* α-quartz SiO2 [P3221], interstitial F next to interstitial H, net spin 1 μB at charge +1 and 0 μB at charge 0, in a metastable form at charge 0: HISS (remark: such values missed their lab check) vertical emission energy if radiative (electron capture at charge +1) 5.73 eV, vertical photoionization energy (hole release from charge +1) 3.25 eV
* monoclinic ZrO$_{2}$, Zr vacancy (V$_{\mathrm{Zr}}$), spin state with total moment 1 μB for defect charge -1 and 0 μB for defect charge -2, metastable form of the defect at charge -1: DD-r2SCAN (remark: one charge is never the lowest (negative U); the host also self-traps holes; such values missed their lab check) vertical emission energy if radiative (hole capture at charge -2) 0.82 eV, vertical photoionization energy (hole release from charge -1) 4.05 eV
* monoclinic HfO$_{2}$ [P2$_{1}$/c], Hf vacancy (V$_{\mathrm{Hf}}$), spin state with total moment 1 μB for defect charge -1 and 0 μB for defect charge -2, metastable form of the defect at charge -1: DD-r2SCAN (remark: one charge is never the lowest (negative U); such values missed their lab check) vertical emission energy if radiative (electron capture at charge -1) 2.46 eV, vertical photoionization energy (electron release from charge -2) 5.75 eV
* InGaZnO$_{4}$ [P2/m], Zn vacancy (V$_{\mathrm{Zn}}$), no cation disorder, net spin moment per supercell 1 μB in charge state -1 and 0 μB in charge state -2: HSE06 (remark: one charge is never the lowest (negative U); such energies were too low in their lab check) vertical emission energy if radiative (electron capture at charge -1) 0.79 eV, vertical photoionization energy (electron release from charge -2) 2.65 eV, vertical emission energy if radiative (hole capture at charge -2) 0.37 eV, vertical photoionization energy (hole release from charge -1) 2.23 eV
* beta-Si$_{3}$N$_{4}$, Ge-for-N substitution (Ge$_{\mathrm{N}}$), N site with Si coordination number 3 and average bond distance 1.73 Å, supercell moment 1 μB for charge +2, 0 μB for charge +1: r²SCAN (remark: one charge is never the lowest (negative U); one charge would lose its carrier to a band; such energies were too low in their lab check) vertical emission energy if radiative (electron capture at charge +2) 4.41 eV, vertical photoionization energy (hole release from charge +2) 0.58 eV
* bixbyite In$_{2}$O$_{3}$, Bi-for-In substitution (Bi$_{\mathrm{In}}$), In site with O coordination number 6 and average bond distance 2.19 Å, supercell moment 1 μB for charge +1, 0 μB for charge 0: DD-r2SCAN (remark: the host also self-traps holes; such values missed their lab check) vertical emission energy if radiative (hole capture at charge 0) 1.39 eV, vertical photoionization energy (hole release from charge +1) 3.02 eV
* wurtzite GaN [P63mc, #186], Tc-on-Ga substitution, net magnetization 1 μB (q = +1), 0 μB (q = 0): DD-r2SCAN (remark: such values missed their lab check) vertical emission energy if radiative (electron capture at charge +1) 0.56 eV, vertical photoionization energy (electron release from charge 0) 1.58 eV, vertical emission energy if radiative (hole capture at charge 0) 2.11 eV, vertical photoionization energy (hole release from charge +1) 3.13 eV
* 4H-SiC, Si self-interstitial (Si$_{\mathrm{i}}$), total spin moment of 1 μB in the +3 charge state and 0 μB in the +2 charge state: HISS (remark: one charge is never the lowest (negative U); such values missed their lab check) vertical emission energy if radiative (electron capture at charge +3) 2.09 eV, vertical photoionization energy (electron release from charge +2) 2.90 eV, vertical emission energy if radiative (hole capture at charge +2) 0.78 eV, vertical photoionization energy (hole release from charge +3) 1.59 eV
* diamond cubic Si, Li–Zn complex (Li$_{\mathrm{i}}$–Zn$_{\mathrm{Si}}$), total spin moment of 1 μB in the 0 charge state and 0 μB in the -1 charge state: DD-r2SCAN (remark: such values missed their lab check) vertical emission energy if radiative (electron capture at charge 0) 0.80 eV, vertical photoionization energy (hole release from charge 0) 0.35 eV
* 2H-AlN, Sn-for-Al substitution (Sn$_{\mathrm{Al}}$), total spin moment of 1 μB in the 0 charge state and 0 μB in the -1 charge state: DD-r2SCAN (remark: one charge is never the lowest (negative U); such values missed their lab check) vertical emission energy if radiative (electron capture at charge 0) 0.24 eV, vertical photoionization energy (electron release from charge -1) 3.06 eV, vertical emission energy if radiative (hole capture at charge -1) 3.59 eV, vertical photoionization energy (hole release from charge 0) 6.40 eV
* ordered Hf$_{0.5}$Zr$_{0.5}$O$_{2}$ [Pc], Y-for-Hf substitution (Y$_{\mathrm{Hf}}$), total spin moment of 1 μB in the 0 charge state and 0 μB in the -1 charge state: r²SCAN (remark: the same atoms are lower as another defect; such energies were too low in their lab check) vertical emission energy if radiative (electron capture at charge 0) 3.46 eV
* zinc-blende InP [F-43m], O on P's site, net spin 0 μB at charge +1 and 1 μB at charge 0: HISS (remark: such values missed their lab check) vertical emission energy if radiative (electron capture at charge +1) 0.19 eV, vertical photoionization energy (electron release from charge 0) 0.46 eV, vertical emission energy if radiative (hole capture at charge 0) 1.27 eV, vertical photoionization energy (hole release from charge +1) 1.53 eV